DFT results

I4Re6Se7 (space group #161), substitutional Te impurity at the I site (Te_I), Wyck. 6a, frac. coords. 0 0 0.14 / r2SCAN+rVV10 with HSE06 band edges (remark: further charges may be stable) / transition level ε(−1/0) measured from the VBM 0.73 eV / transition level ε(−1/0) measured down from the CBM 1.76 eV
beta-gallium sesquioxide, N-Zn pair (N_O–Zn_Ga) / PBE0 / transition level ε(+2/+3) measured from the VBM 1.66 eV / transition level ε(−1/0) measured from the VBM 2.56 eV / transition level ε(−2/−1) measured from the VBM 3.53 eV
chalcopyrite BeSiAs2 (space group I-42d), As vacancy / DD-RSH-CAM / transition level ε(0/+1) measured from the VBM 0.71 eV / transition level ε(0/+1) measured down from the CBM 0.97 eV / transition level ε(−1/0) measured from the VBM 1.38 eV / transition level ε(−1/0) measured down from the CBM 0.30 eV
S3TaTl (space group #62), substitutional W impurity at the Ta site (W_Ta) / r2SCAN with HSE06 band edges / transition level ε(0/+1) measured from the VBM 0.73 eV / transition level ε(0/+1) measured down from the CBM 0.36 eV
La4O8Si (space group #62), native La interstitial (La_i) / DFT-HSE06 / transition level ε(+3/+4) measured from the VBM 0.03 eV / transition level ε(+3/+4) measured down from the CBM 5.67 eV / transition level ε(+2/+3) measured from the VBM 4.01 eV / transition level ε(+2/+3) measured down from the CBM 1.69 eV
BaPd2S4 (space group #11), substitutional Br impurity at the S site (Br_S), Wyckoff 2e, x = 0.8, y = 0.25, z = 0.51 / DFT-HSE06 / transition level ε(0/+1) measured from the VBM 0.70 eV / transition level ε(0/+1) measured down from the CBM 1.08 eV / transition level ε(−1/0) measured from the VBM 1.30 eV / transition level ε(−1/0) measured down from the CBM 0.49 eV
AgP2ScSe6 (space group #163), Sc-site vacancy (V_Sc) / DFT-HSE06 (remark: further charges may be stable) / transition level ε(−1/0) measured from the VBM 0.61 eV / transition level ε(−1/0) measured down from the CBM 1.78 eV / transition level ε(−2/−1) measured from the VBM 1.10 eV / transition level ε(−2/−1) measured down from the CBM 1.29 eV / transition level ε(−3/−2) measured from the VBM 1.49 eV / transition level ε(−3/−2) measured down from the CBM 0.89 eV
Bi2O6Se (space group #68), native O interstitial (O_i) / DD-RSH-CAM (remark: further charges may be stable) / transition level ε(+1/+2) measured from the VBM 0.69 eV / transition level ε(+1/+2) measured down from the CBM 3.64 eV / transition level ε(0/+1) measured from the VBM 1.25 eV / transition level ε(0/+1) measured down from the CBM 3.08 eV / transition level ε(−2/0) measured from the VBM 2.61 eV / transition level ε(−2/0) measured down from the CBM 1.73 eV
Rb2ScTbTe4 (space group #10), Te-site vacancy (V_Te), 2n site at (0.28, 0.5, 0.31) / r2SCAN+rVV10 with HSE06 band edges (remark: further charges may be stable; 4f levels left out) / transition level ε(+1/+2) measured from the VBM 1.01 eV / transition level ε(+1/+2) measured down from the CBM 0.71 eV
trimagnesium diantimonide (space group #164), substitutional O impurity at the Sb site (O_Sb) / DD-RSH-CAM / transition level ε(0/+1) measured from the VBM 0.62 eV / transition level ε(0/+1) measured down from the CBM 0.00 eV
Ba5O6Sr (space group #12), substitutional La impurity at the Ba site (La_Ba), at (x, y, z) = (0, 0.34, 0), Wyckoff 4g / r2SCAN with HSE06 band edges (remark: Its formation energy is below zero at every Fermi level, so either the crystal takes up this defect in bulk, or a competing phase that would limit it isn't listed) / transition level ε(0/+1) measured from the VBM 3.48 eV / transition level ε(0/+1) measured down from the CBM 0.00 eV
hafnium zirconate (space group #7), W-Y pair (W_Hf–Y_Zr), atomically ordered alloy / PBE0 / transition level ε(0/+1) measured from the VBM 3.56 eV / transition level ε(−1/0) measured from the VBM 4.08 eV / transition level ε(−2/−1) measured from the VBM 5.36 eV / transition level ε(−3/−2) measured from the VBM 5.45 eV